Computed values

PBE+D3(BJ) run on Mo3ReS8 (space group P-6m2), -1.5% biaxial strain in the (0001) plane finished: electronic density of states near the Fermi level (within about 0.4 eV) = 0.239 states/eV per atom, largest local magnetic moment (spin contribution) = 0.000 μB, total energy per atom referenced to zero strain = 4.992 meV atom⁻¹, mean in-plane stress (negative in compression) = -3.334 GPa
PBE+D3(BJ) run on HfTe2 (space group P-3m1) finished: electronic density of states near the Fermi level (within about 0.2 eV) = 0.298 states/eV per atom, mean Fermi speed = 5.130 10⁵ m/s
DFT-PBE run on ZrIr2 (space group Fd-3m) finished: formation energy from the elements = -0.7 eV/atom
PET-OMAD-S (machine-learned potential) run on NbZr3O8 (space group P-4m2), -1% biaxial strain in the (001) plane finished: total energy per atom referenced to zero strain = 4.031 meV atom⁻¹, mean in-plane stress (negative in compression) = -5.963 GPa
PET-OMAD-S (machine-learned potential) run on AlCu (space group P4/mmm), (110) plane strained biaxially by -2% (remark: doubtful: it relaxed to a cell whose proportions differ from the given one's by over 8%; without LO-TO splitting) finished: top zone-centre optical mode = 279 cm⁻¹
vdW-DF2 run on double perovskite Ba2CoMoO6 finished: net spin moment = 0.3 μB per atom
DFT-PBEsol run on NaLiCr2F8 (space group Immm), +2.4% biaxial strain in the (100) plane finished: largest local magnetic moment (spin contribution) = 2.329 μB, total energy per atom referenced to zero strain = 3.902 meV atom⁻¹, mean in-plane stress (negative in compression) = 2.084 GPa
DFT-PBEsol run on YGaO3 (space group C2/m) finished: volumetric mass density = 5.125 g/cc, average nearest-neighbor distance ⟨dNN⟩ = 1.918 Å, lattice parameter a = 13.25 Å, lattice constant b = 3.355 Å, c = 6.110 Å, β (conventional cell) = 99.59 deg
DFT-r2SCAN run on AgCu2Al3 (space group P2/m) finished: volume per atom = 14 A^3/atom
MACE-MPA-0 (machine-learned potential) run on BaSrTiSnO6 (space group P4/nmm) (remark: doubtful: the cells may differ in a second way, such as a distortion that only some of them made, so their differences needn't come from the stated change) finished: total energy with respect to the I-4-ordered phase = -6.064 meV atom⁻¹
DFT-r2SCAN run on Pb3ZnTe4 (space group Cmmm) finished: volumetric mass density = 7.768 g/cc, average nearest-neighbor distance ⟨dNN⟩ = 3.078 Å, lattice parameter a = 9.011 Å, lattice constant b = 12.65 Å, c = 4.491 Å, Pb-site bond length averaged over the 6 nearest neighbours = 3.235 Å
DFT-PBEsol run on 3C-SiC (space group F-43m), -3% biaxial strain in the (110) plane finished: calculated VBM–CBM gap = 0.8 eV; vs experiment: unstrained SiC (β, sphalerite, F-43m): band gap = 2.3 eV (298 K)
DFT-PBEsol run on TiAl3N4 (space group P-43m), 4 GPa finished: volume per atom = 11 A^3/atom
DFT-PBE run on CsCl-type TiZn finished: isotropic shear modulus μ (Hill approximation) = 46.45 GPa, Young's modulus (Voigt–Reuss–Hill average) = 122.5 GPa, elastic stiffness constant C11 = 131.4 GPa, elastic stiffness constant C12 = 103.5 GPa, elastic stiffness constant C44 = 97.75 GPa, Poisson's ratio (Hill) = 0.319
PBEsol+D3 run on NaLiS2 (space group P3m1), +1.5% biaxial strain in the (0001) plane finished: volume per atom = 19 A^3/atom
PET-MAD-S 1.6 (machine-learned potential) run on Tl3NbS2Se2 (space group Fmm2), (001) plane strained biaxially by -3.6% finished: volume per atom = 29 A^3/atom